First-principles data

[DFT (PBE)] Ni₃Fe (I4/mmm, No. 139), +1.5% [110] uniaxial strain, lateral dimensions fixed: N(E) within ~0.2 eV of EF = 1.028 states/eV per atom, ⟨vF⟩ = 2.355 10⁵ m/s, spin polarization near the Fermi level = -68.67 %, largest local magnetic moment (spin contribution) = 2.845 Bohr magnetons, strain energy Es = 2.381 meV per atom, axial stress under uniaxial loading (tensile positive) = 4.774 GPa [experiment: unstrained Ni3Fe (Cu3Au type, Pm-3m): ordered moment 2.97 μB (for Fe, ordered, neutron diffraction)]